Within r²SCAN, interstitial H in amorphous In-Ge oxide (In:Ge = 5:1) (155-atom sample no. 3, Fermi level at the conduction band minimum, against ½H2) (remark: a learned potential made the glass; the activation energy is too high, to judge by measurements on In-Ga-Zn oxides) is found to have a ΔEf(min) + ΔEm(long-range) for charge state +1 of -0.18 eV.
H at an interstitial site in low-density amorphous InGaZnO4, ρ = 4.75 g cm⁻³ (168-atom cell, configuration 1, Fermi energy at the conduction band edge, ½H2 reference) was studied in r²SCAN (remark: a learned potential made the glass; the activation energy is too high, to judge by measurements), where its ΔEf(min) + ΔEm(long-range) for charge state +1 equals 0.23 eV.
interstitial hydrogen in amorphous indium gallium zinc oxide (In:Ga:Zn = 10:1:1) (177-atom cell, configuration 2, Fermi energy at the conduction band edge, ½H2 reference) was studied in HSE06 (remark: a learned potential made the glass; the activation energy is too high, to judge by measurements), where its ΔEf(min) + ΔEm(long-range) for charge state +1 equals -0.29 eV.